First-principles data

Compound & Space group & System & Method & Remark & Result \\
\hline
β-Si3N4(0001) with 6.0 NH2 and 6.0 NH per nm², then modified (added HCl: 0.7 per nm²) & - & recoil ejection of Cl from the surface, kick along the outward normal to the Cl atom, which has no covalent bonds to the surface and is outermost, 1.50 nm² cell at 0 K & DFT (r2SCAN) & not checked against measurements; it's an ion on the surface but leaves neutral, so this includes moving an electron & E$_{removal}$ (neutral Cl to infinite separation, unrelaxed) 5.46 eV \\
AlH$_{3}$Cl* → AlH$_{3}$* + Cl* on Ru(0001) & - & - & RPBE//rev-vdW-DF2 & DFT didn't follow the whole path & E$_{a}$ from the adsorbed reactant 1.03 eV \\
ferroelectric orthorhombic phase of ZrO$_{2}$ with 12.5% Ce on cation sites, the dopants filling neighbouring cation layers perpendicular to [100] one after another & - & Zr$_{28}$Ce$_{4}$O$_{64}$ cell at zero stress, coherent polarization reversal along the Pbcm pathway, O ions moving across the cation planes & DFT-LDA & not checked against measurements & polarization reversal barrier 128.5 meV per formula unit; end-point energy difference of the switching path (final minus initial) at fixed dopant arrangement 0.0 meV per formula unit; spontaneous polarization P$_{s}$ (half the switched charge along c) 68.7 μC cm⁻² \\
amorphous HfO$_{2}$ with 6.7 OH/nm² & - & dichlorobis(cyclopentadienyl)hafnium adsorbed on a full inhibitor layer of bis(dimethylamino)dimethylsilane (bound by SiMe2(NMe2)2 + H* → SiC4H12N* + C2H7N; 1.7 per nm²), less one molecule per cell,, cell footprint 1.19 nm² & transition-state theory on ωB97M-V//r2SCAN+rVV10 & not checked against measurements; one patch of a glass that a learned potential made; with estimated vibrations & Arrhenius activation energy of molecular desorption at 250 °C 1.35 eV; log10 of the rate constant for non-dissociative desorption in s⁻¹ at 150 °C 1.5; log10 of the rate constant for non-dissociative desorption in s⁻¹ at 250 °C 4.6; log10 of the rate constant for non-dissociative desorption in s⁻¹ at 350 °C 6.7 \\
HF adsorbed on the Mo(111) surface & - & - & optB88-vdW//rev-vdW-DF2 & the same calculation in rev-vdW-DF2 missed its lab check & adsorbate binding energy (negative = attractive) -0.52 eV \\
rutile TiO$_{2}$/SiO$_{2}$ (101) superlattice & - & 1/1 cation-layer stacking, stress-free, P21 symmetry, ideal rutile axes & PBEsol on r2SCAN+rVV10 geometries & this method missed its lab check & optical dielectric constant ε$_{opt}$ (E ∥ a) 5.57; ion-clamped dielectric constant along b 5.60; ε$_{∞}$ (E ∥ c) 6.32 \\
wurtzite AlN & P6$_{3}$mc, hexagonal & substitutional Tc on the Al site, most stable geometry for each charge state & DFT (r2SCAN) & not checked against measurements & minimum eigenvalue of the elastic dipole tensor P(q = +1), electron chemical potential at the VBM (positive for a defect that expands the host) 3.7 eV; middle eigenvalue of the elastic dipole tensor, charge state +1, E$_{F}$ at the valence band maximum (positive for lattice expansion) 5.3 eV; highest elastic dipole principal value for the defect with charge +1, Fermi level at the top of the valence band (expansion positive) 7.1 eV \\
fcc Cu & - & substitutional Mn atom & DFT (r2SCAN) & the same calculation in PBEsol missed its lab check & elastic dipole P, with P$_{ij}$ = P δ$_{ij}$ (positive for expansion of the host) 3.6 eV \\
reaction Mo(s) + MoOCl3(g) → 3/2 MoCl2(s) + 1/2 MoO2(s) & - & - & RPBE//rev-vdW-DF2 & this method missed its lab check, putting depositions too far uphill & reaction energy (electronic) -0.93 eV; Gibbs free energy of reaction at 200 °C and 1 bar partial pressure of each gas 0.38 eV; Gibbs free energy of reaction at 300 °C and 1 bar partial pressure of each gas 0.64 eV; Gibbs free energy of reaction at 400 °C and 1 bar partial pressure of each gas 0.90 eV \\
the product complex of the gas-phase silylation Ru(Me-amd)2(CO)2 + SiH4 → Ru(Me-amd)(SiH3)(CO)2 + HMe-amd & - & singlet; HMe-amd: N,N'-dimethylacetamidine, Me-amd: N,N'-dimethylacetamidinate & ωB97X-D3(BJ) & - & Ru–N separation for the bond that undergoes scission in the reaction 2.17 Å; Mayer bond order of the Ru–N bond broken in the reaction 0.36; H–Si separation for the bond that undergoes scission in the reaction 2.92 Å; Mayer bond order of the H–Si bond broken in the reaction 0.00; d(Ru–Si) for the bond formed by the reaction 2.36 Å; Mayer bond order for the ruthenium–silicon bond established in the course of the reaction 0.97 \\
Be-Hf co-doped wurtzite GaN with 12.5% Be and 12.5% Hf on the cation sites & - & no applied stress, one SQS realization with cell contents Ga$_{36}$Be$_{6}$Hf$_{6}$N$_{48}$ & DFT (PBEsol) & not checked against measurements & static dielectric constant perpendicular to c at fixed strain 11.10; low-frequency dielectric constant for E ∥ c, clamped cell 14.45 \\
antipolar orthorhombic Pbca ZrO$_{2}$ with a barium cation fraction of 3.12% and a compensating oxygen-vacancy concentration of 1.56% of O sites & - & polar-phase (001) in-plane lattice, ε$_{∥}$ = 0%, this phase in its lowest-energy epitaxial orientation, single quasirandom Zr$_{31}$BaO$_{63}$ supercell & DFT-LDA & not checked against measurements & shortest edge length of the pseudo-cubic unit cell 5.017 Å; intermediate pseudocubic lattice constant 5.049 Å; largest pseudocubic lattice parameter 5.232 Å \\